DFT results

Task: estimate the RPBE result for alpha-NiS [P63/mmc].
Answer: near-Fermi-level density of states (DOS, window half-width ≈ 0.4 eV) 0.820 states/eV per atom